Compound & Symmetry & Case & Functional & Remark & CBM effective mass [m0] & expt. \\
\hline
ordered CdTe$_{0.5}$Se$_{0.5}$ & No. 8 & -3% strain applied along the [010] axis & PBE & - & 0.05 & - \\
nickelous oxide & No. 166 & (11-20) biaxial strain, ε = +1% & PBEsol & doubtful & 0.92 & - \\
2H-carborundum & - & -2.25% strain applied along the [11-20] axis & PBEsol & - & 0.35 & unstrained SiC (α, wurtzite, P63mc): electron mass = 0.6 m_e \\
Zr$_{2}$N$_{2}$O & No. 139 & - & PBE & doubtful & 0.34 & - \\
ScB$_{7}$N$_{8}$ & No. 35 & - & LDA & - & 0.79 & - \\
GeBi$_{3}$SbS$_{7}$ & No. 156 & (0001)-plane biaxial strain: -3%, cell clamped out of plane & rev-vdW-DF2 & - & 0.21 & - \\
Ga$_{3}$ScO$_{6}$ & No. 8 & (001) biaxial strain, ε = +3% & mBJ & - & 0.40 & - \\
WMoZn$_{2}$O$_{8}$ & No. 82 & - & mBJ & - & 1.94 & - \\